Crystal & Symmetry & Method & Result \\
\hline
Ge$_{2}$Ni$_{4}$Sc$_{3}$Si$_{2}$ & Immm & r2SCAN meta-GGA & ε$_{2}$ at 3 eV excluding the intraband (Drude) term 15; ε$_{2}$ at 5 eV excluding the intraband (Drude) term 8.9 \\
CoRh2Ir & I-4m2 & r2SCAN meta-GGA & mean interband ε″ (800–2500 nm) 83 \\
Ca$_{2}$PPt & Amm2 & r2SCAN meta-GGA & resistivity–mean free path product along the worst axis 34.9 ×10⁻¹⁶ Ω m² \\
ordered Na$_{0.5}$Li$_{0.5}$AgCl$_{3}$ & C2/c & HSE06 hybrid DFT & theoretical electronic band gap 0.00 eV \\
Cu15Au4Ge & P4/mmm & r2SCAN meta-GGA & C$_{abs}$/V of a small sphere in water (400–700 nm) 25 μm²/μm³; C$_{abs}$/V of a small sphere in water (700–1350 nm) 2.1 μm²/μm³ \\
GaPd$_{2}$SrZn & I$\bar{4}$m2 & r2SCAN meta-GGA & bare Drude plasma energy 5.53 eV; minimum Drude plasma frequency over polarization directions 4.12 eV; lowest-energy plasmon 11.76 eV; LSPR quality factor −ε′/ε″ (λ = 633 nm) 1.2; solar absorptance α$_{s}$ (opaque) 30 %; daylight transmittance of a 10 nm film 40 % \\
C$_{16}$H$_{8}$N$_{2}$ & P$\bar{1}$ & r²SCAN+rVV10 & convex hull distance ΔE$_{hull}$ 248 meV atom⁻¹; cohesion energy 5.72 eV per atom; density ρ 1.46 g/cm^3 \\
C$_{3}$Ga$_{4}$NTi$_{8}$ & P$\bar{3}$m1 & r2SCAN meta-GGA & C$_{abs}$/V of a small sphere in water (400–700 nm) 14 μm²/μm³; C$_{abs}$/V of a small sphere in water (700–1350 nm) 5.1 μm²/μm³ \\
InSSb & C2/m & r²SCAN+rVV10 & Pugh's ductility index (B/G) 1.74; longitudinal speed of sound 2.62 km/s; transverse acoustic velocity 1.50 km/s; Debye velocity 1.66 km/s; Debye temperature T$_{D}$ 160 K; minimum lattice thermal conductivity 0.33 W/m-K \\
Ge$_{3}$Te$_{3}$Y$_{10}$ & P$\bar{6}$2m & r2SCAN meta-GGA & intraband plasma frequency 2.24 eV; root-mean-square Fermi velocity 3.00 ×10⁵ m/s; bulk resistivity × electron mean free path 34.7 ×10⁻¹⁶ Ω m²; lowest plasma frequency ω$_{p}$ 1.94 eV; maximum plasma frequency 2.75 eV; figure of merit ρλ along the optimal transport axis 26.3 ×10⁻¹⁶ Ω m² \\
Al$_{7}$Bi$_{4}$FeO$_{18}$ & P2 & r²SCAN+U shifted to the HSE06 gap & long-wavelength limit of the optical refractive index n$_{∞}$ 1.97; electronic contribution to the dielectric constant 3.87; refractive index at 589 nm 2.01; Δn (long-wavelength limit) 0.024; Δn(589 nm) 0.023; Abbe no. 30 \\
C$_{20}$H$_{20}$Cu$_{5}$N$_{6}$O$_{14}$ & P$\bar{1}$ & r²SCAN+rVV10 & net magnetization 0.02 Bohr magnetons per atom \\
CrO$_{6}$PdTa & P4$_{2}$nm & r²SCAN+U & atomic volume 10.8 Å³ per atom \\
Br$_{4}$Cl$_{2}$Fr$_{2}$Nb & I4/mmm & r²SCAN+rVV10 & formation enthalpy -1.72 eV per atom \\
AlCu$_{2}$Y$_{2}$ & Immm & r2SCAN meta-GGA & atomic volume 20.0 Å³ per atom \\
H$_{6}$IrNaRb$_{2}$ & Fm$\bar{3}$m & r2SCAN meta-GGA & convex hull distance ΔE$_{hull}$ 26 meV atom⁻¹; cohesion energy 2.80 eV per atom; density ρ 4.56 g/cm^3; DFT+SOC formation energy -0.425 eV per atom \\
Br$_{5}$IRb$_{2}$Ti & I4mm & r²SCAN+rVV10 & formation enthalpy -1.63 eV per atom \\
C$_{7}$H$_{10}$B$_{2}$O$_{5}$ & P$\bar{1}$ & r²SCAN+rVV10 & avg. Bader vol. (C) 11.0 Å3; avg. Bader vol. (H) 4.7 Å3; avg. Bader vol. (B) 2.0 Å3; avg. Bader vol. (O) 16.5 Å3 \\
Ba$_{2}$InMoO$_{6}$ & R$\bar{3}$m & r²SCAN+U shifted to the HSE06 gap & theoretical excess of the optical onset over the energy gap 0.10 eV; threshold energy for direct absorption of 10 per micrometer 3.85 eV; linear absorption coefficient (direct transitions, 589 nm) 5.3 per μm; ideal PCE at 0.5 μm absorber thickness (direct transitions only) 17.4 % \\
H$_{6}$MnNaSr & F$\bar{4}$3m & HSE06 hybrid DFT & theoretical E$_{g}$ (direct) 2.76 eV \\
DyRe$_{2}$ & P6$_{3}$/mmc & r2SCAN meta-GGA & CIELAB lightness L* 82; CIELAB red-green coordinate a* 1; CIELAB b* (+ yellow, − blue) 5; C* value in CIELAB color space 5 \\
CaGa$_{3}$Zn & I4mm & r2SCAN meta-GGA & resistivity–mean free path product along the worst axis 54.5 ×10⁻¹⁶ Ω m² \\
HfTa5C5 & C2/m & r2SCAN meta-GGA & stiffness coefficient c$_{11}$ 563 GPa; stiffness coefficient c$_{12}$ 124 GPa; stiffness coefficient c$_{13}$ 191 GPa; stiffness coefficient c$_{22}$ 609 GPa; stiffness coefficient c$_{23}$ 123 GPa; stiffness coefficient c$_{33}$ 562 GPa \\
Au2GaAlSe4 & I-4 & r²SCAN+rVV10 & average Bader charge of Au 0.05 e; average Bader charge of Ga 1.08 e; average Bader charge of Al 2.20 e; average Bader charge of Se -0.85 e \\